r2SCAN+rVV10 gives monoclinic TlAlBr<sub>4</sub> (thallium aluminum bromide) in #13 a formation energy of -1.21 eV/atom.

r2SCAN+U gives monoclinic NiTi<sub>2</sub>O<sub>2</sub>(PO<sub>4</sub>)<sub>2</sub> in #14 a formation energy of -2.71 eV/atom.

r²SCAN predicts that hexagonal Y<sub>3</sub>NiIn<sub>3</sub>Ge<sub>2</sub> (yttrium nickel indium germanide) in #189 has a formation energy of -0.71 eV/atom.

r2SCAN+rVV10 predicts that monoclinic CsRbMoSeS<sub>2</sub> in #12 has a formation energy of -1.13 eV/atom.